First-principles data

CuO2 (R-3m) was studied in r²SCAN+rVV10 (remark: doubtful: it includes the strain energy of another functional's geometry), where its relative energy vs. the Cmcm polymorph equals -5.21 meV per atom.
rock-salt VC (Fm-3m) was studied in WC (remark: doubtful: it includes the strain energy of another functional's geometry), where its relative energy vs. the Cmcm polymorph equals -437.0 meV per atom.
LaGe (P63/mmc) (started as NiAs type) was studied in PET-MAD-S 1.6 (machine-learned potential), where its relative energy vs. the Cmcm polymorph equals 313.6 meV per atom.
Within vdW-DF3-opt2, CaZn (P4/mmm) (remark: doubtful: it includes the strain energy of another functional's geometry) is found to have a relative energy vs. the Cmcm polymorph of -1.28 meV per atom.